Computed values

ilmenite CdSnO3 (space group R-3), -1.2% biaxial strain in the (10-10) plane; DFT (LDA); elastic strain energy: 2.543 meV atom⁻¹; average in-plane stress (tensile positive): -2.708 GPa
CaSr$_{5}$O$_{6}$ (space group C2/m, no. 12); DFT (r2SCAN); volume: 16.6 Å³ per atom
CuPd$_{3}$ (space group Pmm2, no. 25); DFT-PBEsol; incompressibility: 194 GPa
TlCdPSe (space group R3m, no. 160); DFT-PBEsol; E$_{f}$: -0.16 eV per atom
pyrite-type SiN$_{2}$, [111] axis strained uniaxially by +1%; r²SCAN+D3(BJ); frequency of the lowest Γ-point optical mode (negative values denote imaginary frequencies): 418.7 cm-1; one-third of the trace of the high-frequency dielectric tensor: 5.203; static refractive index n(0) averaged over directions: 2.281; extraordinary minus ordinary refractive index: 0.014
wurtzite Si$_{0.5}$Ge$_{0.5}$, biaxial ε$_{∥}$ = +1.2%, (0001) plane; PET-OMat-S (machine-learned potential); elastic strain energy: 3.503 meV atom⁻¹; average in-plane stress (tensile positive): 2.085 GPa
AlBiS$_{3}$ (space group P2$_{1}$/m, no. 11); MACE-MPA-0 (machine-learned potential); frequency of the lowest Γ-point optical mode (negative values denote imaginary frequencies): 44.35 cm-1
PdSb$_{2}$ (space group Fm$\bar{3}$m, no. 225); DFT-PBEsol; average DOS within approximately ±0.2 eV of the Fermi level: 0.310 states/eV per atom; ⟨v$_{F}$⟩: 6.970 10⁵ m/s